1. Hf₂Si [I4/mcm], niobium-on-hafnium substitution, 6.25% Nb-doped: r²SCAN average DOS within approximately ±0.4 eV of the Fermi level 0.388 states/eV per atom